SiSe (Cmc21), sheet, 3 layers
functional: vdW-DF-cx
direction-averaged hole mass m_h (harmonic mean): 3.222 m₀

Zn4SSeTe2 (I-42m)
functional: PBEsol
direction-averaged hole mass m_h (harmonic mean): 0.211 m₀
Hill-averaged shear modulus G_H: 26.99 GPa
Young's modulus E in the Hill approximation: 70.32 GPa
C11: 82.95 GPa
C12: 48.16 GPa
C13: 47.67 GPa

Li4ZrTiO6 (C2)
functional: vdW-DF-cx
remark: doubtful
direction-averaged hole mass m_h (harmonic mean): 1.425 m₀

Mg4SnSeS2Te2 (Pm)
functional: PBEsol
direction-averaged hole mass m_h (harmonic mean): 0.592 m₀
median photon energy of the optical transitions: 3.848 eV
alloy formation enthalpy from the R3m parent compounds Mg4SnS3Te2 and Mg4SnSe3Te2: 1.551 meV atom⁻¹

Cs2PdTeO6 (P-3m1)
functional: vdW-DF2
remark: doubtful
direction-averaged hole mass m_h (harmonic mean): 5.866 m₀

Ga2Al2PSb3 (Pmm2)
functional: HSE06
remark: doubtful
direction-averaged hole mass m_h (harmonic mean): 0.305 m₀

ScSbSe2Te (Cm)
functional: r²SCAN+D3(BJ)
direction-averaged hole mass m_h (harmonic mean): 0.392 m₀

NaLi3Mn2Br4Cl4 (Pm)
functional: SCAN
direction-averaged hole mass m_h (harmonic mean): 2.252 m₀
largest on-site spin moment: 4.528 Bohr magnetons

YTaIr2Sb2 (Pmn2_1)
functional: r²SCAN
direction-averaged hole mass m_h (harmonic mean): 0.473 m₀

Se3S (P1)
functional: r²SCAN+D3(BJ)
remark: doubtful
direction-averaged hole mass m_h (harmonic mean): 0.850 m₀

Fr5Br4I (Immm)
functional: HSEsol
remark: doubtful
direction-averaged hole mass m_h (harmonic mean): 1.276 m₀

CdHg4ZnS6 (Cm)
functional: SCAN+rVV10
remark: doubtful: the gap is so narrow that the bands may be inverted
direction-averaged hole mass m_h (harmonic mean): 0.107 m₀

In4GaP4Sb (Imm2)
functional: r²SCAN
remark: doubtful
direction-averaged hole mass m_h (harmonic mean): 0.134 m₀

Na2PtTe2 (Cmc2_1)
functional: BEEF-vdW
direction-averaged hole mass m_h (harmonic mean): 0.774 m₀

LiSr4Ta2NbO12 (I4/mmm)
functional: mBEEF
remark: doubtful
direction-averaged hole mass m_h (harmonic mean): 1.616 m₀

nickel(III) phosphate (I4_1md)
functional: r²SCAN
direction-averaged hole mass m_h (harmonic mean): 2.093 m₀
largest on-site spin moment: 0.982 Bohr magnetons

Cu2HfS2Se (C2/m)
functional: PBEsol
direction-averaged hole mass m_h (harmonic mean): 0.407 m₀
Hill-averaged shear modulus G_H: 23.35 GPa
Young's modulus E in the Hill approximation: 61.23 GPa
Poisson's ratio (Voigt–Reuss–Hill average): 0.311
polycrystalline longitudinal sound velocity: 3.626 km/s

MgY2HfO6 (P2_1/c)
functional: PBEsol
direction-averaged hole mass m_h (harmonic mean): 1.172 m₀
Hill-averaged shear modulus G_H: 79.26 GPa
Young's modulus E in the Hill approximation: 203.5 GPa
Poisson's ratio (Voigt–Reuss–Hill average): 0.284
polycrystalline longitudinal sound velocity: 6.301 km/s

Hf4Pt2NiPdGe4 (Cm)
functional: r²SCAN
direction-averaged hole mass m_h (harmonic mean): 0.401 m₀
alloy formation enthalpy from the R3m parent compounds Hf2PtNiGe2 and Hf2PtPdGe2: 1.801 meV atom⁻¹

Sn4PtS10 (C2/m)
functional: rev-vdW-DF2
direction-averaged hole mass m_h (harmonic mean): 0.697 m₀

indium monosulfide (R-3m), isolated sheet, 4-layer
functional: rVV10
direction-averaged hole mass m_h (harmonic mean): 2.634 m₀

V2MnBr6 (C2/m)
functional: rVV10
remark: not the ground state; doubtful
direction-averaged hole mass m_h (harmonic mean): 5.869 m₀

Sr4SiGe3F4 (Pm)
functional: r²SCAN
direction-averaged hole mass m_h (harmonic mean): 0.949 m₀
alloy formation enthalpy from the R-3m parent compounds SrGeF and SrSiF: 2.172 meV atom⁻¹

BaSn2Te3 (P-3m1)
functional: mBEEF
direction-averaged hole mass m_h (harmonic mean): 0.165 m₀

Rb2KNaPb4Sb4 (Cm)
functional: r²SCAN
direction-averaged hole mass m_h (harmonic mean): 0.317 m₀
Hill-averaged shear modulus G_H: 11.28 GPa
Young's modulus E in the Hill approximation: 28.51 GPa
largest normal-mode wavenumber at the simulation cell's Brillouin-zone center: 151.1 1/cm
alloy formation enthalpy from the P3m1 parent compounds RbKPb2Sb2 and RbNaPb2Sb2: 4.098 meV atom⁻¹
Poisson's ratio (Voigt–Reuss–Hill average): 0.263

strontium pyroniobate (Cmc2_1)
functional: PBEsol
direction-averaged hole mass m_h (harmonic mean): 1.851 m₀

Cs3Tl2GaO6 (C2/m)
functional: mBJ
remark: doubtful
direction-averaged hole mass m_h (harmonic mean): 1.797 m₀

Li3SbO4 (P2/c)
functional: LDA
remark: doubtful
direction-averaged hole mass m_h (harmonic mean): 1.767 m₀

AsSe2 (C2/m), isolated sheet, 2-layer
functional: vdW-DF2
direction-averaged hole mass m_h (harmonic mean): 0.266 m₀

CsSrSb (P4/nmm)
functional: PBEsol+D3(BJ)
direction-averaged hole mass m_h (harmonic mean): 0.965 m₀

Li2TlCl3 (Immm)
functional: PBEsol
direction-averaged hole mass m_h (harmonic mean): 0.762 m₀
Hill-averaged shear modulus G_H: 13.03 GPa
Young's modulus E in the Hill approximation: 33.94 GPa
Poisson's ratio (Voigt–Reuss–Hill average): 0.302
polycrystalline longitudinal sound velocity: 3.332 km/s

phosphonium bromide (P4/nmm)
functional: TASK
direction-averaged hole mass m_h (harmonic mean): 2.495 m₀